First-principles data

formula, space group, lab value, theory, result
Rb4PdC16Cl6, Cm, -, r2SCAN+rVV10, volume 18.2 Å³/atom
CsBCl4, P4_2/nmc, -, r2SCAN+rVV10, volume 29.3 Å³/atom
Cs2CdMn2S4, P4_2/nnm, -, r2SCAN+rVV10, net magnetic moment 0.00 μB/atom
hematite (iron(III) oxide), -, "ordered moment 4.9 μB (α, for Fe), saturation magnetisation 0.00276 T (hematite (α), weak parasitic ferromagnetism, approximate)", r2SCAN+U, largest atomic moment 3.89 μB; magnetisation 0.00 T; lead of parallel spins over the best other order -254 meV per magnetic atom